Simulation summary

| Formula | Case | Theory | Remark | Result |
|---|---|---|---|---|
| ZB ZnS containing 25% calcium (cation basis) | cell and ions relaxed to zero stress, single Zn36Ca12S48 SQS cell | HSE06 on r²SCAN+rVV10 geometries | this method missed its lab check | theoretical band-gap energy (counting any defect levels) 3.37 eV |
| layered hexagonal AlN alloyed with Zn and Zr (16.7% and 16.7% of the cation sublattice, respectively), flat layers imposed | -1% biaxial strain relative to the wurtzite phase's (0001) plane, one Al32Zn8Zr8N48 SQS cell | HSE06 on r²SCAN+rVV10 geometries | this method missed its lab check | theoretical band-gap energy (counting any defect levels) 2.02 eV |
| 2L MoSSe (SMoSe–SeMoS, AbA BcB stacking) | 2 GPa pressure applied perpendicular to the layers, first letter is the lowest site, anion sites in capitals | HSE06 on r²SCAN+rVV10 geometries | not checked against measurements | theoretical band-gap energy 1.72 eV |
| polar orthorhombic (Pca21) ZrO2 with Al on 3.12% of the cation sites and H on 1.56% of the anion sites | stress-free, one quasi-random Zr31AlO63H cell, uniform polarization reversal with oxygen crossing the cation planes, through Pbcm | HSE06 on r²SCAN+rVV10 geometries | - | theoretical band-gap energy (at the transition state) 5.44 eV |
| polar orthorhombic (Pca21) Hf0.75Zr0.25O2 with Ca on 6.25% of the cation sites and compensating vacancies on 3.12% of the O sites | stress-free, one quasi-random Hf23Zr7Ca2O62 cell | HSE06 on r²SCAN+rVV10 geometries | not checked against measurements | theoretical band-gap energy (counting any defect levels) 5.07 eV |
| rocksalt MgO with 8 Mg replaced by Cd in a supercell of 16 formula units | one SQS realization, zero-stress geometry, s.g. P1 | DD-PBE0 on r²SCAN+rVV10 geometries | not checked against measurements | theoretical band-gap energy 2.39 eV |
| wurtzite-structure AlN containing 8.33 at.% zinc and 8.33 at.% hafnium relative to total cations | biaxially strained (+2%) (0001) film, single Al40Zn4Hf4N48 SQS, coherent polarization reversal through the layered hexagonal phase | HSE06 on r²SCAN+rVV10 geometries | - | theoretical band-gap energy (at the transition state) 3.33 eV |
| 8-formula-unit perovskite BaTiO3 cell containing 1 Bi and 1 Na in place of Ba atoms | most stable ordering identified (Cm), optimized at zero stress | HSE06 on r²SCAN+rVV10 geometries | not checked against measurements; functionals give different space groups | theoretical band-gap energy 3.38 eV |
| In-doped Pbcn HfO2 (6.25 cat.% In) with compensating O vacancies on 1.56% of O sites | ε_xx = ε_yy = -2% referred to the polar phase's (001) plane, this phase's own lowest-energy orientation, one SQS realization, Hf30In2O63 | HSE06 on r²SCAN+rVV10 geometries | not checked against measurements | theoretical band-gap energy (counting any defect levels) 4.85 eV |
| antipolar orthorhombic (Pbca) Hf0.5Zr0.5O2 with Ba on 3.12% of the cation sites and compensating vacancies on 1.56% of the O sites | clamped to the polar phase's (111) plane at -3% biaxial strain, in its own lowest orientation, one quasi-random Zr16Hf15BaO63 cell | HSE06 on r²SCAN+rVV10 geometries | not checked against measurements | theoretical band-gap energy (counting any defect levels) 5.51 eV |
| Sn-doped antipolar orthorhombic Pbca Hf0.5Zr0.5O2 with 6.25% of the cation sites occupied by Sn | ε_xx = ε_yy = 0% referred to the polar phase's (111) plane, this phase's own lowest-energy orientation, one SQS realization, Hf15Zr15Sn2O64 | HSE06 on r²SCAN+rVV10 geometries | not checked against measurements | theoretical band-gap energy (counting any defect levels) 5.43 eV |
| BaZrO3 (perovskite, 8 f.u.) with Zn-for-Zr substitution (×1) and O vacancy (×1) | most stable ordering identified (Cm), optimized at zero stress | HSE06 on r²SCAN+rVV10 geometries | not checked against measurements; its symmetry isn't settled | theoretical band-gap energy 3.75 eV |
| BaTiO3 (perovskite, 8 f.u.) with W-for-Ti substitution (×1) and Ba vacancy (×1) | space group R3m, lowest-energy configuration sampled, fully relaxed at zero pressure | r²SCAN+rVV10 | not checked against measurements | theoretical band-gap energy 2.24 eV |
| wurtzite-structure CaO with 4 of its Ca atoms replaced by Be, 16 formula units per cell | one SQS realization, zero-stress geometry, s.g. P1 | HSE06 on r²SCAN+rVV10 geometries | not checked against measurements; the wurtzite cell is probably only metastable; the wurtzite cell's phonons weren't tested | theoretical band-gap energy 5.04 eV |
| antipolar orthorhombic (Pbca) HfO2 with Sc on 6.25% of the cation sites and V on 6.25% of the cation sites | stress-free, one quasi-random Hf28Sc2V2O64 cell | HSE06 on r²SCAN+rVV10 geometries | not checked against measurements | theoretical band-gap energy (counting any defect levels) 3.13 eV |
| HfO2:Y (Pca2₁, 6.25% cation-site substitution, 1.56% of O sites vacant for charge balance) | uniform switching through the tetragonal structure, (001) film, ε_biax = -2%, one quasirandom Hf30Y2O63 cell | HSE06 on r²SCAN+rVV10 geometries | - | theoretical band-gap energy (at the transition state) 5.45 eV |
| bilayer of SnSSe (S-Sn-Se from the bottom) on ZrS2 in AbC BaC stacking | stacking order: bottom → top, anions: uppercase, in-plane lattices: strained to match | HSE06 on r²SCAN+rVV10 geometries | not checked against measurements | theoretical band-gap energy 1.58 eV |
| wurtzite GaN with Mg on 8.33% of the cation sites and Zr on 8.33% of the cation sites | (0001) film at +2% biaxial strain, one quasi-random Ga40Mg4Zr4N48 cell, uniform polarization reversal through the layered hexagonal structure | HSE06 on r²SCAN+rVV10 geometries | - | theoretical band-gap energy (at the transition state) 2.68 eV |
| layered hexagonal (held flat) Al0.75Sc0.25N with Ca on 2.08% of the cation sites and O on 2.08% of the anion sites | stress-free, one quasi-random Al35Sc12CaN47O cell | HSE06 on r²SCAN+rVV10 geometries | this method missed its lab check | theoretical band-gap energy (counting any defect levels) 3.04 eV |
| layered hexagonal (held flat) AlN with Ga on 16.7% of the cation sites and Y on 16.7% of the cation sites | stress-free, one quasi-random Al32Ga8Y8N48 cell | HSE06 on r²SCAN+rVV10 geometries | this method missed its lab check | theoretical band-gap energy (counting any defect levels) 3.25 eV |
| polar orthorhombic (Pca21) Hf0.5Zr0.5O2 with La on 3.12% of the cation sites and H on 1.56% of the anion sites | stress-free, one quasi-random Zr16Hf15LaO63H cell, uniform polarization reversal through the tetragonal structure | HSE06 on r²SCAN+rVV10 geometries | - | theoretical band-gap energy (at the transition state) 5.71 eV |
| polar orthorhombic (Pca21) HfO2 with Sc on 3.12% of the cation sites and P on 3.12% of the cation sites | cell relaxed to zero stress, single Hf30ScPO64 SQS, all units switched together through Pbcm, oxygen penetrating the cation planes | HSE06 on r²SCAN+rVV10 geometries | - | theoretical band-gap energy (at the transition state) 5.50 eV |
| zinc blende GaN with Be on 4.17% of the cation sites and Ge on 4.17% of the cation sites | stress-free, one quasi-random Ga44Be2Ge2N48 cell | r²SCAN+rVV10 | the same calculation in HSE06 missed its lab check | theoretical band-gap energy (counting any defect levels) 2.14 eV |
| Ruddlesden-Popper Sr4Ti3O10 supercell (2 f.u.) containing 2 La and 2 Na on the Sr sublattice | lowest arrangement found, stress-free, space group Pc | DD-PBE0 on r²SCAN+rVV10 geometries | not checked against measurements; the Ruddlesden-Popper cell can't hold tilts that may lower it; its symmetry isn't settled | theoretical band-gap energy 3.83 eV |